First-principles data

Calculations on h-boron nitride (P63/mmc) (+2.4% strain along the [11-20] axis, no transverse cell relaxation) with rev-vdW-DF2 yield an average nearest-neighbor distance ⟨dNN⟩ of 1.456 Å, a minimum distance from B to its nearest neighbors of 1.456 Å and a longest B bond length in the first coordination shell of 1.473 Å.